r²SCAN+rVV10 gives Nd3HfSb5 (P63/mcm) a highest plasma frequency of any direction of 4.94 eV and a difference between the highest and the lowest plasma frequency of 3.05 eV.